{"compound": "NaTl3Np2Te6", "space_group": "#12", "method": "r2SCAN+rVV10", "maximum sphere-projected spin moment [μ_B]": 3.35}
{"compound": "NbSiO4", "space_group": "#141", "method": "r²SCAN", "maximum sphere-projected spin moment [μ_B]": 0.54}
{"compound": "TlMnScSe3", "space_group": "#63", "method": "r2SCAN+rVV10", "maximum sphere-projected spin moment [μ_B]": 4.03}
{"compound": "CoAgAl2", "space_group": "#123", "method": "r²SCAN", "maximum sphere-projected spin moment [μ_B]": 0.82}